Formula; Symmetry; System; Method; Remark; Result
unpassivated, adsorbate-free Si(001) surface, 2×1; -; "reaction GeH3Cl(g) → GeH3* + Cl* (dissociative adsorption; the two halves go to facing atoms of two dimer rows) at whichever two nearby dimer atoms give the lowest path (bare Si and bare Si), 2.36 nm² cell"; transition-state theory on HSE06-D3(BJ)//r2SCAN+rVV10; "r2SCAN+rVV10 missed its lab check on barriers; a state with two lone dangling bonds may have a lower, spin-polarized form; the saddle may be that of another motion"; "log10 of the rate constant of crossing the barrier in s⁻¹ (from the adsorbed state, 400 °C) 11.1; log10 of the rate constant of crossing the barrier in s⁻¹ (from the adsorbed state, 600 °C) 11.3; log10 of the rate constant of crossing the barrier in s⁻¹ (from the adsorbed state, 800 °C) 11.4; log10 of the rate constant of crossing the barrier in s⁻¹ (from the adsorbed state, 1000 °C) 11.5"
interstitial O near the interface of amorphous SiO2 on amorphous InGaZnO4 (model 2); -; 6.3 Å into the amorphous InGaZnO4 from interface 2, bonded to 1 Ga + 1 In + 1 Zn at charge +2, bonded to 1 Ga + 1 In + 1 Zn at charge -2; HSE; "one site in one model; a metastable level; the glass itself may hold the carrier; the defect moves or rebonds away from this site; its depth differs with its charge; this method missed its lab check; includes rebonding"; mass-weighted displacement ΔQ between the charge states (0/-1) 24.4 amu^½ Å
reaction Rh(acac)(cod)* → Rh(cyclo[CH2CH2CHCHCH2CHCHCH])(acac)* + H* on Rh(211); -; acac: acetylacetonate, cod: 1,5-cyclooctadiene; harmonic transition-state theory on RPBE//rev-vdW-DF2; -; "log10 of the forward rate constant in s⁻¹ (200 °C) 8.9; log10 of the forward rate constant in s⁻¹ (300 °C) 9.7; log10 of the forward rate constant in s⁻¹ (400 °C) 10.2; log10 of the reaction probability per collision from the gas (300 °C) -7.6"
amorphous Ga2O3 (a-Ga2O3); -; "O atom (neighbours Ga at 1.85 Å (which has 4 O), Ga at 1.91 Å (3 O), Ga at 1.92 Å (4 O); 2.61 Å from the defect) at interstitial H (charge -1; as H on metal; nearest metals Ga at 1.5 Å, Ga at 2.2 Å, Ga at 2.7 Å, Ga at 2.8 Å and Ga at 2.9 Å)"; r²SCAN; "not checked against measurements; a learned potential made the glass; usually not the lowest form at this charge; without the cell's charged background, about 0.2 eV higher per unit of positive charge; with the core hole its sign may differ"; "initial-state O 1s binding-energy shift (relative to its element's mean in the defect-free film) 0.07 eV; initial-state O 1s binding-energy shift (relative to the same atom without the defect) 0.47 eV"
the reaction MoBr4* + Si* → MoBr3* + SiBr* on Si-terminated Mo5Si3(110); -; -; harmonic transition-state theory on r2SCAN+rVV10//rev-vdW-DF2; "the same calculation in rev-vdW-DF2 missed its lab check on barriers; only an estimate, as no saddle converged"; log10 of the backward rate constant in s⁻¹ (300 °C, per site at unit coverages) -4.5
amorphous indium gallium oxide with an atomic In:Ga ratio of 1:5; -; "Ga atom (bonded to 4 O; to 5 O without the defect; 2.16 Å from the defect) at an O vacancy (charge 0; the missing O was bonded to 3 Ga; nearest metals Ga at 1.9 Å, Ga at 2.2 Å, Ga at 2.4 Å, Ga at 2.6 Å and Ga at 3.9 Å)"; r²SCAN; "such values missed their lab check; a learned potential made the glass"; "quadrupole coupling C_Q of ⁷¹Ga -14.3 MHz; field-gradient asymmetry η 0.76"
amorphous indium gallium oxide with an atomic In:Ga ratio of 2:1; -; "O atom (bonded to 2 In and 2 Ga; 2.32 Å from the defect) at an O vacancy (charge +2; the missing O was bonded to 3 In; nearest metals In at 2.3 Å, In at 2.6 Å, Ga at 2.9 Å, In at 3.3 Å and Ga at 3.4 Å)"; r²SCAN; "such values missed their lab check; a learned potential made the glass"; "quadrupole coupling C_Q of ¹⁷O 3.02 MHz; field-gradient asymmetry η 0.17"
fluorinated ZnO(10-10) (wurtzite) with F at 11.9 per nm²; -; "surface Zn atom (bonded to F and 2 O, and to Cl of the adsorbate; 1.0 Å below the adsorbate-free surface's top heavy atom) beside reacted BCl3 (split into BCl2 (on O) and Cl (on Zn)), coverage 0.75 per nm²"; PBEsol ΔSCF on r2SCAN+rVV10 geometries; "its lab check passed, but had no case like this; the surface is metastable, as it has a lower form; its calibration, in a metal, may not carry over; other products may be lower"; core-level Zn 2p3/2 binding energy (from the vacuum level of the adsorbate-free surface, calibrated to one measured line) 1028.51 eV
TiO2:Mg (rutile, 1 Mg_Ti + 1 V_O in 8 f.u.); -; lowest arrangement found, (101) film clamped to the lattice of IrO2, space group P1, the ideal rutile cell's axes; GGA-PBEsol; "not checked against measurements; for one orientation of the dopants; the film keeps a shear from its dopants' order"; "lattice constant a 4.640 Å; lattice constant b 4.473 Å; lattice constant c 2.989 Å"
NiAl; Pm-3m, no. 221; randomly distributed substitutional Cu on Ni sites, 25.0 per 100 lattice sites, or 50% of the Ni sites; GGA-PBEsol; -; "density 5.99 g/cm³; volume change from the perfect crystal with as many sites (uncertain by 0.5 points or more) 4.7 %"
protonolysis reaction SnCl2F2(g) + HF(g) → SnClF3(g) + HCl(g); -; -; r2SCAN-D4//ωB97X-D3(BJ); "the same calculation in ωB97M-V missed its lab check on activation energies; the saddle lies below the separated products"; activation enthalpy at 298 K (from separated reactants, singlet path) 28.6 kJ/mol
Ti(C6H6)2* → Ti(C6H6)* + C6H6* step on Si-terminated C54 TiSi2(111) at an Cl pre-coverage of 8.8 nm⁻²; -; 1.82 nm² cell; harmonic transition-state theory on r2SCAN+rVV10//rev-vdW-DF2; "the same calculation in rev-vdW-DF2 missed its lab check on clean surfaces' barriers; the surface itself rearranges; an adsorbed state may be short-lived; the layer has a lower arrangement that the search missed; the barrier may be far too high, as the path may not begin at the reactant's lowest pose; the layer rearranges into a higher form than its reference, and a lower one may exist; may include a further rebuilding of the surface; DFT didn't follow the whole path; may be too fast, as any rise to the separated fragments isn't counted"; "log10 of the forward rate constant in s⁻¹ (200 °C) 9.6; log10 of the forward rate constant in s⁻¹ (300 °C) 10.1; log10 of the forward rate constant in s⁻¹ (400 °C) 10.5"
amorphous In-Ga-Zn oxide (In:Ga:Zn = 10:1:1); -; "In atom (bonded to 4 O; to 5 O without the defect; 3.35 Å from the defect) at interstitial H (charge +1; as a hydroxyl; nearest metals In at 2.6 Å, In at 2.6 Å, Zn at 2.7 Å, In at 2.8 Å and In at 3.3 Å)"; HSE06 on r2SCAN geometries; "such values missed their lab check, which had only other elements; a learned potential made the glass"; quadrupole coupling C_Q of ¹¹⁵In 255 MHz
gaseous MoCp(CO); -; name: carbonyl(cyclopentadienyl)molybdenum; G0W0@ωB97X-D3(BJ)//ωB97X-D3(BJ); "not checked against measurements; a ground state's spin is unsure"; binding energy of occupied level 19 (counted from the highest, with levels of like energy grouped) 32.4 eV
TS1 for W–O bond cleavage in WO2(OH)-OWO2OH (WO3 cluster model) by aqueous H2PO4⁻; -; "3 further explicit waters, etchant at 1 mol/L, a path on which the metal first binds the new group; at this point: W-O forms"; ωB97M-V/SMD//B3LYP-D4; -; "W-O Wiberg bond order (bond to the leaving group) 0.97; intrinsic atomic orbital charge on the central W 2.11 e; intrinsic atomic orbital charge on the leaving O -0.81 e; W-O Wiberg bond order (forming bond) 0.04"
second transition state in the aqueous cleavage of the Si-Ge bond of SiH2(OH)-GeH3 (a cluster model of SiGe) by OH⁻ with N(CH3)4⁺; -; "3 further explicit waters, etchant at 1 mol/L, its parts already together, associative path; at this point: Si-Ge breaks"; ωB97M-V/SMD//B3LYP-D4; -; "Si-Ge Wiberg bond order (bond to the leaving group) 0.57; intrinsic atomic orbital charge on the central Si 1.15 e; intrinsic atomic orbital charge on the leaving Ge -0.13 e"